{"compound": "La2Y3S4", "space_group": "C2/m", "method": "r2SCAN", "bulk modulus K [GPa]": 75}
{"compound": "LiFeAlH6", "space_group": "P6_3", "method": "r2SCAN", "E_hull [meV atom⁻¹]": 0.0, "crystal binding energy relative to isolated atoms [eV atom⁻¹]": 2.88, "crystal density [g/cc]": 2.28}
{"compound": "WMoTe2Se2", "space_group": "P3m1", "method": "r2SCAN shifted to the HSE06 gap + spin-orbit coupling", "static refractive index n(0)": 3.79, "high-frequency dielectric constant": 14.4, "real part of the complex refractive index at 589 nm": 4.30, "zero-frequency electronic birefringence Δn(0)": 0.804, "birefringence at 589 nm": 0.945, "optical absorption edge at 1 μm⁻¹ (direct transitions only) [eV]": 1.27}
{"compound": "Mg2RhAu4", "space_group": "I4/mmm", "method": "r2SCAN", "density of states at the Fermi level with spin-orbit coupling [per eV per atom]": 0.35}
{"compound": "La2NF", "space_group": "R-3m", "method": "r2SCAN", "interband part of Im ε(ω) at a photon energy of 3 eV": 2.3, "interband part of Im ε(ω) at a photon energy of 5 eV": 5.8}
{"compound": "InSbS3", "space_group": "Pnma", "method": "r2SCAN+rVV10", "average net Bader charge per In atom [e]": 1.43, "average net Bader charge per Sb atom [e]": 1.28, "average net Bader charge per S atom [e]": -0.90}
{"compound": "BiHfSe", "space_group": "P3m1", "method": "r2SCAN+rVV10", "average Bader volume per Bi atom [Å³]": 35.8, "average Bader volume per Hf atom [Å³]": 15.4, "average Bader volume per Se atom [Å³]": 29.4}
{"compound": "Pd7CuAs2", "space_group": "I4/mmm", "method": "r2SCAN", "bare Drude plasma energy [eV]": 4.75, "minimum unscreened plasma energy over polarizations [eV]": 4.24, "−ε′/ε″ (633 nm)": 0.27, "solar energy absorption of an opaque layer [%]": 36, "visible light transmittance of a 10 nm film [%]": 29, "width of the photon-energy range with hyperbolic dispersion [eV]": 0.00}
{"compound": "C15H10O3", "space_group": "Cc", "method": "r2SCAN + spin-orbit coupling", "spin splitting of the valence band [meV]": 0.00, "SOC-induced conduction-band spin splitting [meV]": 0.00}
{"compound": "Ag3AuZn6", "space_group": "P2_1/m", "method": "r2SCAN", "ω_p [eV]": 7.41, "square root of the mean-square Fermi velocity [×10⁵ m/s]": 11.4, "ρ_0λ product [×10⁻¹⁶ Ω m²]": 10.7, "lowest Drude plasma frequency [eV]": 6.59, "largest principal value of ω_p [eV]": 8.39, "resistivity scaling figure of merit ρλ for the best axis [×10⁻¹⁶ Ω m²]": 8.69}
{"compound": "Zr3Ir2PdZnGa2", "space_group": "Amm2", "method": "r2SCAN", "volume [Å³ per atom]": 17.1}
{"compound": "Sc3Sb2Te", "space_group": "Immm", "system": "antimony-121 Mössbauer spectra", "method": "r2SCAN+rVV10", "Sb Mössbauer shift δ (w.r.t. InSb) [mm/s]": 1.51, "Sb Mössbauer quadrupole coupling constant e²qQ [mm/s]": -0.45, "zz component of the Sb electric-field-gradient tensor in its principal axis system [×10²¹ V/m²]": 1.03, "EFG asymmetry parameter η at the Sb site": 0.50}
{"compound": "SrAg4P2", "space_group": "R-3m", "method": "r2SCAN", "Pugh's ductility index (B/G)": 3.05, "longitudinal wave speed c_L [km s⁻¹]": 3.87, "transverse sound velocity [km s⁻¹]": 1.85, "Debye velocity [km s⁻¹]": 2.08, "Debye temperature T_D [K]": 228, "minimum lattice thermal conductivity κ_min [W/m·K]": 0.57}
{"compound": "orthopyroxene ZnSiO3", "method": "r2SCAN", "average net Bader charge per Zn atom [e]": 1.39, "average net Bader charge per Si atom [e]": 3.33, "average net Bader charge per O atom [e]": -1.58}
{"compound": "PdCuGa", "space_group": "C2/m", "method": "r2SCAN", "interband part of Im ε(ω) at a photon energy of 3 eV": 8.7, "interband part of Im ε(ω) at a photon energy of 5 eV": 7.6}
{"compound": "CaScZrPt2", "space_group": "I-4m2", "method": "r2SCAN", "resistivity × MFP, worst axis [×10⁻¹⁶ Ω m²]": 19.0}
{"compound": "Mg3Ir4Al", "space_group": "P4/mmm", "method": "r2SCAN", "E_f [eV atom⁻¹]": -0.53}
{"compound": "Sc(NH3)2Cl3", "space_group": "P-1", "method": "r2SCAN+rVV10", "energy spacing of the two uppermost valence bands [eV]": 0.00}
{"compound": "CuNiF4", "space_group": "Cmmm", "method": "r2SCAN+U", "∂E_g/∂p [meV/GPa]": -1.0, "theoretical bandgap volume deformation potential α_V [eV]": 0.12, "theoretical logarithmic volume derivative of the minimum direct bandgap [eV]": 0.11, "normalized volume derivative of the magnetic moment, (V/M)(dM/dV)": 0.06, "bulk modulus (K) [GPa]": 127}
{"compound": "YHfF7", "space_group": "P21", "method": "HSE06", "theoretical energy band gap [eV]": 9.18}
{"compound": "TiW3", "space_group": "Immm", "method": "r2SCAN", "C11 [GPa]": 406, "C12 [GPa]": 199, "C13 [GPa]": 185, "C22 [GPa]": 373, "C23 [GPa]": 201, "C33 [GPa]": 357}
{"compound": "Fe8As", "space_group": "I4/mmm", "method": "r2SCAN", "Fe 3d orbital occupancy per atom": 6.8, "centroid of the occupied Fe 3d PDOS (E_F = 0) [eV]": -2.65, "As 4s orbital occupancy per atom": 1.7, "centroid of the occupied As 4s PDOS (E_F = 0) [eV]": -12.66, "As 4p orbital occupancy per atom": 4.0, "centroid of the occupied As 4p PDOS (E_F = 0) [eV]": -5.47}
{"compound": "C2H6BaN8O4", "space_group": "C2/c", "method": "r2SCAN+rVV10", "C11 [GPa]": 99.0, "C12 [GPa]": 21.1, "C13 [GPa]": 28.7, "C22 [GPa]": 44.1, "C23 [GPa]": 24.8, "C33 [GPa]": 75.0}
{"compound": "Y(SH)3", "space_group": "P63/m", "method": "HSE06", "theoretical smallest direct band-gap energy E_g,dir [eV]": 3.22, "theoretical energy gap including spin-orbit interaction [eV]": 3.22}
{"compound": "V5Ge2As", "space_group": "I4/mcm", "method": "r2SCAN", "V 3d orbital occupancy per atom": 4.1, "centroid of the occupied V 3d PDOS (E_F = 0) [eV]": -2.12, "Ge 4s orbital occupancy per atom": 1.3, "centroid of the occupied Ge 4s PDOS (E_F = 0) [eV]": -10.08, "Ge 4p orbital occupancy per atom": 3.1, "centroid of the occupied Ge 4p PDOS (E_F = 0) [eV]": -4.28}
{"compound": "Rb2KFeOF5", "space_group": "I4mm", "method": "r2SCAN+U", "E_f [eV atom⁻¹]": -2.61}
{"compound": "SrAg3Au", "space_group": "Cmcm", "method": "r2SCAN", "width of the photon-energy range with hyperbolic dispersion [eV]": 0.00, "average interband ε₂ between 800 and 2500 nm": 32}
{"compound": "V5PdPt4", "space_group": "P4/mmm", "method": "r2SCAN", "average net Bader charge per V atom [e]": 1.08, "average net Bader charge per Pd atom [e]": -0.94, "average net Bader charge per Pt atom [e]": -1.12}
{"compound": "Ti2Co2Ir2ZnGa", "space_group": "P-4m2", "method": "r2SCAN", "rigidity modulus [GPa]": 76.5, "Young's modulus of elasticity [GPa]": 204, "ν": 0.33, "crystal density [g/cc]": 11.4, "bulk modulus (K) [GPa]": 204, "elastic anisotropy (universal index)": 1.8}
{"compound": "Fr2Np3O8(TeO3)2", "space_group": "P-1", "method": "r2SCAN", "effective mass of electrons at an angle of 7° to [1−1−1] [m_e]": 6.8, "CB effective mass m_e* at 23° from the a* direction [m_e]": 18}
{"compound": "CoFeRhO4", "space_group": "P4122", "method": "r2SCAN+U", "volume magnetization μ_0M [T]": 0.31}
{"compound": "Ba2Pt6InAl", "space_group": "R-3m", "method": "r2SCAN", "400–700 nm absorption cross section per volume of a sphere in water in the small-particle limit [μm²/μm³]": 17, "700–1350 nm absorption cross section per volume of a sphere in water in the small-particle limit [μm²/μm³]": 4.6}